Computed values

Calculations on LiZnSb (P63mc) (-2.4% uniaxial strain along [010]) with LDA yield an average volume per atom of 19 A^3/atom.